First-principles data

- Sn₂Co₂₁B₆ (Fm3̄m, #225): r²SCAN (remark: with most of the surface rearranged) contribution of {100} to the surface area of the equilibrium crystal shape (ECS) 27 %